Crystal  Space group  System  Method  Result
Ga3Al2P2Sb3  R3m  +2.25% shear strain between [11-20] and [1-100]  DFT-PBEsol  energy relative to the unstrained cell 1.554 meV/atom; shear stress 0.871 GPa
InAl2PAs2  I-4m2, No. 119  -3% uniaxial deformation along [110], cell otherwise fixed  PET-MAD-S 1.6 (machine-learned potential)  energy relative to the unstrained cell 6.843 meV/atom; uniaxial stress, positive in tension -3.087 GPa